Calculated properties

[r²SCAN] W-for-Ti substitution at the TiN/Si interface, TiN(001) ∥ Si(001), 1.35×10¹⁴ cm⁻² (remark: the contact is strongly strained; an idealized interface; this method failed its lab check): energy difference ΔE for Ti-site substitution in the first TiN atomic layer, measured from the main interface site = 0.00 eV, site energy when replacing titanium in the interior of TiN, with the main interface site taken as zero = 0.93 eV
[r²SCAN] Ge in place of Si at the interface of Ti5Si3(0001) on Si(111), 1.95×10¹⁴ per cm² (remark: another sort of site lies lower; the contact is strongly strained; an idealized interface; this method failed its lab check): site energy w.r.t. the main interface site (substitutional, bulk-like Si) = 0.10 eV, E(Si site, 6th atomic layer of Si) − E(main interface site) = 0.09 eV, ΔE (substituting for Si in Si atomic layer 3, relative to the main interface site) = 0.08 eV, substitutional impurity energy in the second atomic plane of silicon, referenced to the principal interface site = 0.00 eV, energy with respect to the main interfacial site when replacing Si in the first atomic layer of silicon = 0.08 eV, energy of an interstitial at the interface relative to the main interface site = -0.31 eV
[r²SCAN] N substituting for Si at the NiSi2(001)/Si(001) interface, 1.69×10¹⁴ cm⁻² (remark: another sort of site lies lower; a nearly equal site gives another shift; an idealized interface; this method failed its lab check): site energy w.r.t. the main interface site (substitutional, bulk-like Si) = 0.59 eV, energy of an interstitial in bulk Si relative to the main interface site = 0.40 eV, energy change on moving the dopant from the main interface site to the Si lattice site in the seventh atomic layer on the Si side = 0.55 eV, ΔE (substituting for Si in Si atomic layer 3, relative to the main interface site) = 0.00 eV, substitutional impurity energy in the second atomic plane of silicon, referenced to the principal interface site = 0.16 eV, energy of an interstitial at the interface relative to the main interface site = -0.44 eV
[r²SCAN] carbon substitution for arsenic at the TiN(001)/In0.5Ga0.5As(001) interface, 1.44×10¹⁴ cm⁻² (remark: an idealized interface; this method failed its lab check on Si and Ge): site energy when replacing arsenic in the interior of In0.5Ga0.5As, with the main interface site taken as zero = 0.64 eV, E(As site, 7th In0.5Ga0.5As atomic layer) − E(main interface site) = 0.46 eV, energy relative to the main interface site (As site, third atomic layer of In0.5Ga0.5As) = 0.00 eV, energy difference ΔE for As-site substitution in the first In0.5Ga0.5As atomic layer, measured from the main interface site = 0.73 eV
[HSE] S substituting for C at the TiC(111)/4H-SiC(0001) interface, 3.05×10¹⁴ cm⁻² (remark: a lone dopant may differ; an idealized interface; the same calculation in r2SCAN failed its lab check on Si and Ge): relative energy of the dopant on a bulk-like C site in 4H-SiC, referenced to the main interface site = 3.28 eV, substitutional site energy on the C site in the fourth atomic layer of 4H-SiC, relative to the main interface site = 3.36 eV, energy for C-site substitution in the second TiC atomic layer with respect to the main interfacial site = 0.00 eV, site energy when replacing carbon in the interior of TiC, with the main interface site taken as zero = -0.18 eV
[HSE] aluminum replacing silicon at the interface between Er3Si5(0001) and Si(111), 1.3×10¹⁴ cm⁻² (remark: an idealized interface; the same calculation in r2SCAN failed its lab check): site energy w.r.t. the main interface site (substitutional, bulk-like Si) = 1.10 eV, ΔE (substituting for Si in Si atomic layer 3, relative to the main interface site) = 0.46 eV, substitutional impurity energy in the second atomic plane of silicon, referenced to the principal interface site = 0.00 eV, energy for Si-site substitution in the second Er3Si5 atomic layer with respect to the main interfacial site = 0.09 eV, site energy when replacing silicon in the interior of Er3Si5, with the main interface site taken as zero = -0.10 eV
[r²SCAN] B in place of Si at the interface of C49-TiSi2(010) on Si(001), 1.69×10¹⁴ per cm² (remark: another sort of site lies lower; the contact is strongly strained; an idealized interface; this method failed its lab check): substitutional impurity energy on the Si site in bulk C49-TiSi2, relative to the main interface site = -0.46 eV
[r²SCAN] As substituting for Ge at the NiGe(001)/Ge(001) interface, 1.03×10¹⁴ cm⁻² (remark: the contact is strongly strained; an idealized interface; this method failed its lab check): site energy w.r.t. the main interface site (substitutional, bulk-like Ge) = 1.01 eV, energy change on moving the dopant from the main interface site to the Ge lattice site in the seventh atomic layer on the Ge side = 0.79 eV, ΔE (substituting for Ge in Ge atomic layer 3, relative to the main interface site) = 0.32 eV, substitutional impurity energy in the second atomic plane of germanium, referenced to the principal interface site = 0.13 eV, energy with respect to the main interfacial site when replacing Ge in the first atomic layer of germanium = 0.00 eV, site energy when replacing germanium in the interior of NiGe, with the main interface site taken as zero = 0.51 eV
[r²SCAN] Ga occupying the Si site at the SiO2/Si(111) boundary, graded model, 1.95×10¹⁴ cm⁻² (remark: energies inside the insulator are largely the cost of charging the slab; an idealized interface; this method failed its lab check): site energy w.r.t. the main interface site (substitutional, bulk-like Si) = 0.05 eV, E(Si site, 6th atomic layer of Si) − E(main interface site) = 0.04 eV, ΔE (substituting for Si in Si atomic layer 3, relative to the main interface site) = 0.00 eV, energy with respect to the main interfacial site when replacing Si in the first atomic layer of silicon = 0.38 eV, substitutional impurity energy in the second atomic plane of silicon, referenced to the principal interface site = 0.15 eV, site energy when replacing silicon in the interior of SiO2, with the main interface site taken as zero = 4.62 eV
[r²SCAN] Se in place of Si at the interface of Y3Si5(0001) on Si(111), 1.3×10¹⁴ per cm² (remark: a lone dopant may differ; an idealized interface; this method failed its lab check): site energy w.r.t. the main interface site (substitutional, bulk-like Si) = 1.66 eV, E(Si site, 6th atomic layer of Si) − E(main interface site) = 1.64 eV, ΔE (substituting for Si in Si atomic layer 3, relative to the main interface site) = 1.54 eV, energy with respect to the main interfacial site when replacing Si in the first atomic layer of silicon = 0.55 eV, energy for Si-site substitution in the second Y3Si5 atomic layer with respect to the main interfacial site = 0.00 eV, site energy when replacing silicon in the interior of Y3Si5, with the main interface site taken as zero = -0.99 eV
[HSE] C49-TiSi2(010) contact on Si0.5Ge0.5(001) with Ga at the Ge or Si site of the interface, 1.62×10¹⁴ cm⁻² (remark: a nearly equal site gives another shift; an idealized interface; the same calculation in r2SCAN failed its lab check): site energy when replacing silicon in the interior of Si0.5Ge0.5, with the main interface site taken as zero = 0.93 eV, energy relative to the main interface site (Si site, third atomic layer of Si0.5Ge0.5) = 0.43 eV, energy difference ΔE for Si-site substitution in the first Si0.5Ge0.5 atomic layer, measured from the main interface site = 0.02 eV, energy difference ΔE for Ge-site substitution in the first Si0.5Ge0.5 atomic layer, measured from the main interface site = 0.00 eV, substitutional impurity energy on the Si site in bulk C49-TiSi2, relative to the main interface site = 0.39 eV
[HSE] F_i at the TiC(111)/4H-SiC(0001) interface, 3.05×10¹⁴ cm⁻² (remark: a lone dopant may differ; an idealized interface; the same calculation in r2SCAN failed its lab check on Si and Ge): energy difference between an interstitial deep in the 4H-SiC layer and the main interface site, E_interstitial − E_interface = 4.23 eV, energy of an interstitial at the interface relative to the main interface site = 0.00 eV, ΔE (main interface site → interstitial site in bulk TiC) = 1.75 eV
[r²SCAN] Ga in place of Si at the interface of PtSi(110) on Si(111), 1.3×10¹⁴ per cm² (remark: an idealized interface; this method failed its lab check): site energy when replacing silicon in the interior of PtSi, with the main interface site taken as zero = 0.14 eV
[r²SCAN] S occupying the Si site at the SiO2/Si(110) boundary, abrupt model, 1.59×10¹⁴ cm⁻² (remark: another sort of site lies lower; energies inside the oxide are probably several eV too high; an idealized interface; this method failed its lab check): site energy w.r.t. the main interface site (substitutional, bulk-like Si) = 1.84 eV, energy of an interstitial in bulk Si relative to the main interface site = 1.73 eV, energy on the substitutional site in the fifth atomic layer of Si relative to the main interface site = 1.87 eV, ΔE (substituting for Si in Si atomic layer 3, relative to the main interface site) = 1.69 eV, energy with respect to the main interfacial site when replacing Si in the first atomic layer of silicon = 0.00 eV, ΔE(X_O, interface) vs. main interface site = -1.19 eV
[r²SCAN] TiSi(010)/Si(110), H interstitial at the interface, 1.59×10¹⁴ cm⁻² (remark: the contact is strongly strained; an idealized interface; this method failed its lab check): energy of an interstitial in bulk Si relative to the main interface site = 1.77 eV, energy of an interstitial at the interface relative to the main interface site = 0.00 eV, ΔE (main interface site → interstitial site in bulk TiSi) = 0.42 eV
[HSE] Si(001)/CoSi2(001) heterointerface of the sevenfold type with As atoms occupying Si sites, 1.69×10¹⁴ cm⁻² (remark: the contact is strongly strained; an idealized interface; the same calculation in r2SCAN failed its lab check): site energy w.r.t. the main interface site (substitutional, bulk-like Si) = 0.68 eV, ΔE (substituting for Si in Si atomic layer 3, relative to the main interface site) = 0.00 eV, site energy when replacing silicon in the interior of CoSi2, with the main interface site taken as zero = 0.66 eV
[r²SCAN] GaAs on Ge(110) with N incorporated on Ge sites at the interface, 1.46×10¹⁴ cm⁻²: site energy w.r.t. the main interface site (substitutional, bulk-like Ge) = 0.32 eV, energy on the substitutional site in the fourth atomic layer of Ge relative to the main interface site = 0.32 eV, substitutional impurity energy in the second atomic plane of germanium, referenced to the principal interface site = 0.29 eV, energy with respect to the main interfacial site when replacing Ge in the first atomic layer of germanium = 0.00 eV, energy of an interstitial at the interface relative to the main interface site = 0.03 eV
[r²SCAN] aluminum replacing silicon at the interface between ScSi(010) and Si(001), 1.69×10¹⁴ cm⁻² (remark: a nearly equal site gives another shift; a lone dopant may differ; an idealized interface; this method failed its lab check): site energy when replacing silicon in the interior of ScSi, with the main interface site taken as zero = 0.95 eV
[r²SCAN] H as an interstitial at the interface of Ti5Si3(0001) on Si0.5Ge0.5(111), 1.88×10¹⁴ per cm² (remark: the contact is strongly strained; an idealized interface; this method failed its lab check): ΔE (main interface site → interstitial site in bulk Si0.5Ge0.5) = 1.54 eV, energy of an interstitial at the interface relative to the main interface site = 0.00 eV, ΔE (main interface site → interstitial site in bulk Ti5Si3) = -0.69 eV
[r²SCAN] Bi in place of Si at the interface of NiSi(001) on Si(001), 1.12×10¹⁴ per cm² (remark: the contact is strongly strained; a lone dopant may differ; an idealized interface; this method failed its lab check): site energy when replacing silicon in the interior of NiSi, with the main interface site taken as zero = 2.34 eV
[HSE] carbon replacing germanium at the interface between NiGe(010) and Ge(001), 1.55×10¹⁴ cm⁻² (remark: an idealized interface; the same calculation in r2SCAN failed its lab check): site energy w.r.t. the main interface site (substitutional, bulk-like Ge) = 0.79 eV, ΔE (substituting for Ge in Ge atomic layer 3, relative to the main interface site) = 0.65 eV, energy of an interstitial at the interface relative to the main interface site = -0.18 eV, energy difference ΔE for Ge-site substitution in the first NiGe atomic layer, measured from the main interface site = 0.00 eV, site energy when replacing germanium in the interior of NiGe, with the main interface site taken as zero = 1.42 eV
[HSE] S in place of Ge at the interface of Al(001) on Ge(001), 1.55×10¹⁴ per cm² (remark: another sort of site lies lower; an idealized interface; the same calculation in r2SCAN failed its lab check): site energy w.r.t. the main interface site (substitutional, bulk-like Ge) = 1.74 eV, ΔE (substituting for Ge in Ge atomic layer 3, relative to the main interface site) = 0.95 eV, substitutional impurity energy in the second atomic plane of germanium, referenced to the principal interface site = 0.00 eV, energy with respect to the main interfacial site when replacing Ge in the first atomic layer of germanium = 0.02 eV, energy with respect to the main interfacial site when replacing Al in the first atomic layer of aluminum = -0.49 eV
[HSE] Ga- or In-site Fe at the In0.5Ga0.5P-on-GaAs(001) interface, 1.56×10¹⁴ cm⁻²: energy difference ΔE for In-site substitution in the first In0.5Ga0.5P atomic layer, measured from the main interface site = 0.06 eV, energy difference ΔE for Ga-site substitution in the first In0.5Ga0.5P atomic layer, measured from the main interface site = 0.00 eV
[r²SCAN] Si0.5Ge0.5/Si(110) heterojunction with Te on an interfacial Ge or Si site, 1.19×10¹⁴ cm⁻² (remark: the alloy is an ordered stand-in): energy for Ge-site substitution in the second Si0.5Ge0.5 atomic layer with respect to the main interfacial site = 0.02 eV, site energy when replacing germanium in the interior of Si0.5Ge0.5, with the main interface site taken as zero = 0.00 eV, site energy when replacing silicon in the interior of Si0.5Ge0.5, with the main interface site taken as zero = 0.15 eV